Simulation summary

According to r²SCAN, Hf2Nb (P-3m1) has an average DOS within approximately ±0.2 eV of the Fermi level of 0.844 states/eV per atom.

At the PET-MAD-S 1.6+D3(BJ) (machine-learned potential) level, Ga3AlN4 (P-43m, No. 215) (under biaxial strain of +1.6% in the (001) plane, other dimensions fixed) shows a minimum optical phonon frequency ω_min at the Γ point (imaginary modes negative) of 196.3 cm⁻¹.

According to GFN1-xTB (tight binding), Ga2PAs (P3m1) has an atomic volume of 23.2 Å³ per atom.

At the GGA-PBE level, MnFeNi6 (P4/mmm, No. 123) (remark: doubtful: it includes the strain energy of another functional's geometry) shows a formation energy of -0.09 eV per atom.

At the GGA-PBE level, Mg17La2 (P63/mmc, No. 194) ((11-20)-plane biaxial strain: -3%) shows a lattice parameter a of 10.17 Å, a unit-cell parameter c of 9.850 Å, a ρ_calc of 2.544 g/cc, a ⟨dNN⟩ of 2.988 Å, a shortest bond length from La to its first coordination sphere of 3.440 Å and a maximum first-shell La–neighbour separation r_max of 3.988 Å. As measured, unstrained Mg17La2 (hexagonal, P63/mmc) has a = 10.36, c = 10.24 Å.

At the r²SCAN level, InPb2N (P63/mmc, No. 194) shows an average DOS within approximately ±0.2 eV of the Fermi level of 0.414 states/eV per atom.

According to PET-OMat-S (machine-learned potential), Mn3PtNi2Sb3 (P3m1, No. 156) has a formation energy of -0.26 eV per atom.

According to GGA-PBEsol, HgV2S4 (Fd-3m, No. 227) has a net magnetic moment μ of 0.56 μB/atom.